DFT results

Task: estimate the r2SCAN result for Fe2Se3S (space group Pm) (at 300 K).
Answer: lattice thermal conductivity 22 W/(m K), isotopically pure lattice thermal conductivity 25 W/(m K), lattice thermal conductivity in 100 nm grains 14 W/(m K), lattice thermal diffusivity 9.6 mm²/s, isochoric heat capacity 2.34 MJ/(m³ K) and heat capacity weighted anharmonic linewidth percent of frequency 0.26